Simulation summary

According to HSE, Ge on Si's site next to interstitial F in alpha-quartz SiO2 [P3221] (charge 0, spin 1/2, about C1 symmetry, nucleus: O with 2 Si at 1.60 to 1.63 Å, 2.45 Å from the atom with the most spin) (remark: HSE06, which gave the structure, may spread the hole too far) has a ¹⁷O Fermi contact term of 0.04 MHz, an anisotropic ¹⁷O hyperfine coupling constant b (A∥ = a + 2b) of -8.00 MHz, a ¹⁷O quadrupolar coupling constant CQ of -4.86 MHz, an EFG asymmetry parameter η of 0.49, an integrated spin magnetization in the atom's Voronoi volume of 0.041 electrons and an integrated p spin density inside the atomic PAW sphere of 0.037 electrons.
According to HSE, nickel substituting for hafnium in m-hafnium oxide (charge -1, spin 1/2, about C1 symmetry, nucleus: O with 1 Ni at 1.86 Å and 2 Hf at 2.06 to 2.11 Å, 1.86 Å from the atom with the most spin) (remark: the ground state is unsure) has a ¹⁷O Fermi contact term of -2.26 MHz, an anisotropic ¹⁷O hyperfine coupling constant b (A∥ = a + 2b) of 7.12 MHz, a ¹⁷O quadrupolar coupling constant CQ of -6.27 MHz, an EFG asymmetry parameter η of 0.22, an integrated spin magnetization in the atom's Voronoi volume of -0.051 electrons and an integrated p spin density inside the atomic PAW sphere of -0.046 electrons.